Simulation summary

When Ba2IrAuN (P4/mmm) is calculated with r2SCAN+rVV10, the N_5d(E_F) of Ba in states/(eV·Ba atom) is 0.46, the N_5d(E_F) of Ir in states/(eV·Ir atom) is 0.34, the N_5d(E_F) of Au in states/(eV·Au atom) is 0.031 and the N_2p(E_F) of N in states/(eV·N atom) is 0.16.
We ran r2SCAN meta-GGA on Mg2Rh3Ge2 (R3m) and found that its N_4d(E_F) of Rh in states/(eV·Rh atom) is 0.68, its N_4s(E_F) of Ge in states/(eV·Ge atom) is 0.063 and its N_4p(E_F) of Ge in states/(eV·Ge atom) is 0.55.